[GGA-PBEsol] Sc2AlN3 in Immm, no. 71: longest N–X distance (X = first-shell neighbor) = 2.229 Å